First-principles data

NbTaC2 (space group P4/mmm, no. 123)
functional: PBEsol
second-order elastic constant C13: 132.1 GPa
second-order elastic constant C33: 740.2 GPa
second-order elastic constant C44: 178.0 GPa
Voigt-Reuss-Hill Poisson ratio ν_VRH: 0.223
polycrystalline longitudinal sound velocity: 7.514 km/s
polycrystalline shear wave velocity: 4.486 km/s

TiMoC2 (space group P4/mmm, no. 123), with the lattice vectors of TiZrC2
functional: PBEsol
second-order elastic constant C13: 72.36 GPa
second-order elastic constant C33: 369.1 GPa
second-order elastic constant C44: 153.3 GPa
Voigt-Reuss-Hill Poisson ratio ν_VRH: 0.167
polycrystalline longitudinal sound velocity: 7.697 km/s
polycrystalline shear wave velocity: 4.867 km/s

body-centered tetragonal elemental tin (space group I4/mmm, no. 139)
functional: LDA
second-order elastic constant C13: 52.75 GPa
second-order elastic constant C33: 82.47 GPa
second-order elastic constant C44: 8.65 GPa
Voigt-Reuss-Hill Poisson ratio ν_VRH: 0.401
polycrystalline longitudinal sound velocity: 3.068 km/s
polycrystalline shear wave velocity: 1.245 km/s
experiment: Sn (I41/amd): Poisson's ratio 0.34 (polycrystal, rolled), longitudinal speed of sound 3300 m/s (293 K), transverse speed of sound 1609 m/s, or 1.609 km/s

InGaAlP3 (space group P3m1, no. 156)
functional: PBEsol
second-order elastic constant C13: 41.90 GPa
second-order elastic constant C33: 153.1 GPa
second-order elastic constant C44: 36.22 GPa
Voigt-Reuss-Hill Poisson ratio ν_VRH: 0.274
empirically estimated Vickers hardness: 6.276 GPa
polycrystalline longitudinal sound velocity: 5.889 km/s

MgZn5O6 (space group R3, no. 146)
functional: PBEsol
second-order elastic constant C13: 106.2 GPa
second-order elastic constant C33: 204.5 GPa
second-order elastic constant C44: 37.29 GPa
Voigt-Reuss-Hill Poisson ratio ν_VRH: 0.369
polycrystalline longitudinal sound velocity: 6.108 km/s
polycrystalline shear wave velocity: 2.785 km/s

chalcopyrite lithium gallium ditelluride
functional: PBEsol
second-order elastic constant C13: 25.83 GPa
second-order elastic constant C33: 41.68 GPa
second-order elastic constant C44: 18.65 GPa
Voigt-Reuss-Hill Poisson ratio ν_VRH: 0.313
polycrystalline longitudinal sound velocity: 3.136 km/s
polycrystalline shear wave velocity: 1.636 km/s

SnSeTe (space group P3m1, no. 156)
functional: optB88-vdW
second-order elastic constant C13: 40.88 GPa
second-order elastic constant C33: 56.56 GPa
second-order elastic constant C44: 4.65 GPa
Voigt-Reuss-Hill Poisson ratio ν_VRH: 0.408

HfMoN2 (space group P-6m2)
functional: PBE
second-order elastic constant C13: 157.6 GPa
second-order elastic constant C33: 615.7 GPa
second-order elastic constant C44: 175.0 GPa
Voigt-Reuss-Hill Poisson ratio ν_VRH: 0.240
polycrystalline longitudinal sound velocity: 6.830 km/s
polycrystalline shear wave velocity: 3.994 km/s

Ga2AlSb3 (space group I-4m2)
functional: r2SCAN+D3(BJ)
second-order elastic constant C13: 41.26 GPa
second-order elastic constant C33: 88.76 GPa
second-order elastic constant C44: 43.47 GPa
Voigt-Reuss-Hill Poisson ratio ν_VRH: 0.249
empirically estimated Vickers hardness: 5.226 GPa
polycrystalline longitudinal sound velocity: 4.477 km/s

Mg2GeSiO6 (space group R3, no. 146)
functional: PBE
second-order elastic constant C13: 72.01 GPa
second-order elastic constant C33: 305.3 GPa
second-order elastic constant C44: 84.67 GPa
Voigt-Reuss-Hill Poisson ratio ν_VRH: 0.252
polycrystalline longitudinal sound velocity: 8.616 km/s
polycrystalline shear wave velocity: 4.959 km/s

Al2PAs (space group R3m, no. 160)
functional: PBEsol
second-order elastic constant C13: 42.18 GPa
second-order elastic constant C33: 153.4 GPa
second-order elastic constant C44: 37.42 GPa
Voigt-Reuss-Hill Poisson ratio ν_VRH: 0.273
empirically estimated Vickers hardness: 6.417 GPa
polycrystalline longitudinal sound velocity: 6.659 km/s

CsKI2 (space group P-3m1, no. 164)
functional: PBEsol
second-order elastic constant C13: 8.55 GPa
second-order elastic constant C33: 22.23 GPa
second-order elastic constant C44: 8.32 GPa
Voigt-Reuss-Hill Poisson ratio ν_VRH: 0.311
polycrystalline longitudinal sound velocity: 2.260 km/s
polycrystalline shear wave velocity: 1.183 km/s

GaAlSb2 (space group P-4m2, no. 115)
functional: PBEsol
second-order elastic constant C13: 39.05 GPa
second-order elastic constant C33: 80.43 GPa
second-order elastic constant C44: 37.82 GPa
Voigt-Reuss-Hill Poisson ratio ν_VRH: 0.262
empirically estimated Vickers hardness: 4.529 GPa
polycrystalline longitudinal sound velocity: 4.368 km/s
experiment: Al0.5Ga0.5Sb (alloy, F-43m): Knoop hardness 335 kgf/mm², or 3.29 GPa (polycrystal)

AlB2-type NbB2 (space group P6/mmm)
functional: PBE
second-order elastic constant C13: 185.7 GPa
second-order elastic constant C33: 436.1 GPa
second-order elastic constant C44: 218.4 GPa
Voigt-Reuss-Hill Poisson ratio ν_VRH: 0.212
polycrystalline longitudinal sound velocity: 9.071 km/s
polycrystalline shear wave velocity: 5.486 km/s

Al3PAs2 (space group I-4m2, no. 119)
functional: PBE
second-order elastic constant C13: 52.86 GPa
second-order elastic constant C33: 110.1 GPa
second-order elastic constant C44: 53.95 GPa

potarite (PdHg) (space group P4/mmm)
functional: PBEsol
second-order elastic constant C13: 137.2 GPa
second-order elastic constant C33: 169.1 GPa
second-order elastic constant C44: 62.67 GPa
Voigt-Reuss-Hill Poisson ratio ν_VRH: 0.381
polycrystalline longitudinal sound velocity: 3.636 km/s
polycrystalline shear wave velocity: 1.595 km/s

GaAl2As2Sb (space group P3m1)
functional: r²SCAN
second-order elastic constant C13: 32.31 GPa
second-order elastic constant C33: 138.0 GPa
second-order elastic constant C44: 35.05 GPa
Voigt-Reuss-Hill Poisson ratio ν_VRH: 0.247
empirically estimated Vickers hardness: 6.014 GPa
polycrystalline longitudinal sound velocity: 5.203 km/s

ScGaAl2N4 (space group P3m1, no. 156)
functional: PBEsol
second-order elastic constant C13: 114.1 GPa
second-order elastic constant C33: 290.9 GPa
second-order elastic constant C44: 50.93 GPa
Voigt-Reuss-Hill Poisson ratio ν_VRH: 0.319
polycrystalline longitudinal sound velocity: 8.303 km/s
polycrystalline shear wave velocity: 4.285 km/s

Ge3Br2I4 (space group P-3m1, no. 164)
functional: LDA
second-order elastic constant C13: 11.09 GPa
second-order elastic constant C33: 26.55 GPa
second-order elastic constant C44: 6.49 GPa
Voigt-Reuss-Hill Poisson ratio ν_VRH: 0.285

Al2TeSe (space group R3m, no. 160)
functional: rVV10
second-order elastic constant C13: 11.26 GPa
second-order elastic constant C33: 35.14 GPa
second-order elastic constant C44: 8.59 GPa
Voigt-Reuss-Hill Poisson ratio ν_VRH: 0.261

LiBaBi (space group P-62m, no. 189)
functional: PBE
second-order elastic constant C13: 18.48 GPa
second-order elastic constant C33: 55.25 GPa
second-order elastic constant C44: 22.77 GPa

LuYO3 (space group P3m1, no. 156)
functional: PBE
second-order elastic constant C13: 99.20 GPa
second-order elastic constant C33: 182.8 GPa
second-order elastic constant C44: 78.69 GPa
Voigt-Reuss-Hill Poisson ratio ν_VRH: 0.374
polycrystalline longitudinal sound velocity: 5.120 km/s
polycrystalline shear wave velocity: 2.293 km/s

CdHgI4 (space group P-4m2)
functional: PBE+D3(BJ)
second-order elastic constant C13: 10.62 GPa
second-order elastic constant C33: 15.16 GPa
second-order elastic constant C44: 6.90 GPa

Cd3Be3S5Se (space group P3m1, no. 156)
functional: PBEsol
second-order elastic constant C13: 47.85 GPa
second-order elastic constant C33: 160.5 GPa
second-order elastic constant C44: 22.79 GPa
Voigt-Reuss-Hill Poisson ratio ν_VRH: 0.326
polycrystalline longitudinal sound velocity: 4.987 km/s
polycrystalline shear wave velocity: 2.533 km/s